Simulation summary

We ran LAK on r2SCAN geometries on a Zn atom (bonded to 4 O; 2.49 Å from the defect) at an O vacancy (charge +2; the missing O was bonded to 2 Ga and 1 Zn; nearest metals Ga at 1.6 Å, Zn at 1.9 Å, Zn at 2.5 Å, Ga at 2.8 Å and Zn at 3.1 Å) in amorphous InGaZnO4 (remark: such values missed their lab check; a learned potential made the glass; includes a lasting rearrangement of the glass) and found that its electric quadrupole interaction constant C_Q(⁶⁷Zn) is 18.0 MHz.